GGA-PBE predicts that Mg2HfSnO6 (R3) has a conduction-band effective mass of 0.40 m_e.
r2SCAN meta-GGA predicts that thallium hexachlorostannate (Fm-3m) has a conduction-band effective mass of 0.48 m_e.
rev-vdW-DF2 gives Pb2SbTaO6 (Pmm2) a conduction-band effective mass of 0.50 m_e.
RPBE predicts that LaYGa2O6 (P4/mmm) has a conduction-band effective mass of 0.62 m_e.